Calculations on PbSrTi$_{2}$O$_{6}$ [P4/mmm] (under 5 GPa pressure) with WC (remark: doubtful) yield an effective mass of electrons of 0.60 m_e.
Calculations on ordered Ba$_{0.5}$Sr$_{0.5}$F$_{2}$ [R$\bar{3}$m] with PBEsol yield an effective mass of electrons of 0.49 m_e.